DFT results

Compound	System	Method	Remark	¹⁷O C_Q [MHz]	Asymmetry η<sub>Q</sub> of the quadrupole coupling tensor
glassy Ga<sub>2</sub>O<sub>3</sub>	O atom (bonded to 3 Ga; 2.94 Å from the defect) at an O vacancy (charge +2; the missing O was bonded to 3 Ga; nearest metals Ga at 1.8 Å, Ga at 2.1 Å, Ga at 2.4 Å, Ga at 2.8 Å and Ga at 3.3 Å)	r2SCAN	such values missed their lab check; a learned potential made the glass; the structure isn't a minimum in HSE06; includes a lasting rearrangement of the glass; the sign means little, as η is near 1	4.58	0.94